DFT results

r2SCAN gives rhombohedral RbZn₂BO₃Cl₂ (space group R32) an electron effective mass m* of 0.49 m0.